Computed values

compound	case	theory	remark	log10 of the net rate per site in s⁻¹, ignoring competing reactions (150 °C)	log10 of the net rate per site in s⁻¹, ignoring competing reactions (250 °C)	log10 of the net rate per site in s⁻¹, ignoring competing reactions (350 °C)
hydroxylated (-111) surface of monoclinic HfO2 with terminal and bridging OH coverages of 2.3 and 2.3 nm⁻², respectively	reaction O-[C3H9Si]* + HfCl4 → O-HfCl3* + [C3H9Si]Cl at a full inhibitor layer of (dimethylamino)trimethylsilane (bound by SiMe3(NMe2) + H* → SiC3H9* + C2H7N; 3.1 per nm²), less one molecule per cell,, at a gas pressure of 10 Pa, in a 1.31 nm² simulation cell	transition-state theory on ωB97M-V//r²SCAN+rVV10	not checked against measurements; the reference layer relaxed to a lower form; with estimated vibrations	-5.6	-2.0	0.4
bare TiN(100) slab	reaction Y(MeCp)3 → Y(MeCp)2* + MeCp* (Y(MeCp)3 = tris(methylcyclopentadienyl)yttrium) at a full inhibitor layer of butanethiol (bound by BuSH → C4H9S* + ½ H2; 5.6 per nm²), less one molecule per cell,, at a gas pressure of 10 Pa, in a 1.78 nm² simulation cell	transition-state theory on rev-vdW-DF2//r²SCAN+rVV10	not checked against measurements; a surface atom is drawn up, over an unknown barrier; from a constrained structure, not a true saddle; its electronic state is in doubt; the final products' energy is unknown; the reference layer relaxed to a lower form; with estimated vibrations	-91.1	-74.1	-62.6